4H-SiC, nearest-neighbor Si_C–Si_C pair, 4H polytype, charge +2, on the C site with 4 Si at 1.88 to 1.90 Å, atom: Si with 3 C at 1.84 to 1.88 Å and 1 Si at 2.34 Å, bonded to the defect's own Si by PBEsol ΔSCF on r2SCAN geometries (remark: such values missed their lab check; the frozen core may make Si's shifts 10 to 20% too large) => Si 2p BE shift referenced to the same crystallographic site in the pristine host 0.71 eV, ΔEB(Si 2p) relative to the perfect-crystal Si site average 0.69 eV
germanium (100)-(2×1) whose dimers each hold one OH and one hydrogen, all OH on the same side of the row, after 3.1 OH per nm² are replaced by fluorine, removal of one surface atom as GeF2(g), simulation cell with a 1.28 nm² cross-section parallel to the surface by rev-vdW-DF2//r2SCAN+rVV10 (remark: not checked against measurements; an upper bound; its electronic state is in doubt) => minimum removal energy over the sites sampled, any ligands coming from the surface 3.01 eV
monoclinic ZrO₂ [P2₁/c], Os_Zr, charge +3, spin 1/2, about C1 symmetry, nucleus: O with 1 Os at 1.96 Å and 2 Zr at 2.16 to 2.17 Å, 1.96 Å from the atom with the most spin by r2SCAN on HSE06 geometries => CQ(¹⁷O) -6.50 MHz, spin-up minus spin-down electron count in the atom's Voronoi cell 0.023 electrons
isolated Zr adatom at the A step of stepped Hf(0001) (square microfacet) by RPBE (remark: the same calculation in r2SCAN+rVV10 missed its lab check on metal adatoms; the slab's magnetism may be an artefact) => adatom adsorption energy at the lower step edge, referenced to the isolated atom (negative if bound) -5.392 eV